Simulation summary

When YbCdPb in #186 is calculated with r2SCAN, the phonon-limited resistivity at 300 K along the best direction is 28.67 μΩ cm, the ratio of the highest to the lowest resistivity by direction is 2.46, the phonon-limited resistivity at 77 K by Ziman's formula in r2SCAN is 8.17 μΩ cm, the rise of the phonon-limited resistivity with temperature at 300 K in r2SCAN is 0.339 % per K, the Drude lifetime of the electrons at 300 K in r2SCAN is 27.2 fs and the plasma energy in r2SCAN is 2.24 eV.